First-principles data

- methyl-terminated amorphous SiO2 with residual OH (2.8 Si-CH3 and 1.4 OH per nm²), a model of SiOCH, reaction O-[C6H15Si]* + Ru(EtCp)2 → O-Ru(EtCp)* + [C6H15Si]EtCp (Ru(EtCp)2 = bis(ethylcyclopentadienyl)ruthenium) at a full inhibitor layer of butyl(dimethylamino)dimethylsilane (bound by SiMe2(nBu)(NMe2) + H* → SiC6H15* + C2H7N; 0.7 per nm²), 1.45 nm² cell, gas at 10 Pa: transition-state theory on ωB97M-V//r2SCAN+rVV10 (remark: not checked against measurements; a higher saddle may lie on the way; from a constrained structure, not a true saddle; one patch of a glass that a learned potential made; the slab may have a lower form; with estimated vibrations) log10 of the site-normalised net rate (s⁻¹) at 150 °C, parallel reactions not considered -41.3, log10 of the site-normalised net rate (s⁻¹) at 250 °C, parallel reactions not considered -32.6, log10 of the site-normalised net rate (s⁻¹) at 350 °C, parallel reactions not considered -26.9